formula & case & functional & remark & share of the conduction band edge on W [%] & spin splitting of the conduction band edge (minority minus majority) [eV] \\
\hline
rutile GeO2 (P42/mnm) with W on 2.08% of the Ge sites (7.5×10²⁰ cm⁻³) & periodic array of neutral dopants, at the undoped r2SCAN lattice, site symmetry mmm, no spin-orbit coupling & r²SCAN & not checked against measurements; another form is close in energy, and other methods may prefer it; dopant states pin the Fermi level, so the carrier count is an estimate & 0.3 & 0.009 \\